reaction H3PO4 + Ti(OH)(OSiH3)3 → Ti(OH)(OSiH3)2(OP(O)(OH)2) + SiH3(OH) in aqueous solution, undissociated molecules at 1 mol/L in pure water, no explicit solvent by LC-ωPBE-D3(BJ)/SMD//B3LYP-D4 (remark: checked against only a few measurements) => Gibbs energy of reaction at 25 °C 4.1 kJ/mol
reaction HF + SiF3(SiH2F) → SiH3F + SiF4 in aqueous solution, undissociated molecules at 1 mol/L in pure water, no explicit solvent by PBE0-D3(BJ)/SMD//B3LYP-D4 (remark: checked against only a few measurements; the continuum hydrates HF too weakly) => Gibbs energy of reaction at 25 °C -129.9 kJ/mol
the aqueous reaction H3PO4 + Ge(GeH3)3(OGeH3) → P(O)(OH)2(OGe(GeH3)3) + GeH3(OH), undissociated molecules at 1 mol/L in pure water, no explicit solvent by PBE0-D3(BJ)/SMD//B3LYP-D4 (remark: checked against only a few measurements) => Gibbs energy of reaction at 25 °C -20.5 kJ/mol
reaction S(O)2(OH)(OOH) + SiH(SiH3)(OSiH3)2 → H2SO4 + SiH(OSiH3)3 in aqueous solution, undissociated molecules at 1 mol/L in pure water, no explicit solvent by LC-ωPBE-D3(BJ)/SMD//B3LYP-D4 (remark: checked against only a few measurements) => Gibbs energy of reaction at 25 °C -566.0 kJ/mol